Compound & Space group & Theory & Volume [A^3/atom] \\
\hline
trigonal MoSSe & P3m1 & PBE+D3(BJ) & 18.4 \\